- CaGa2I6 in R3: HSE calculated least direct gap 3.44 eV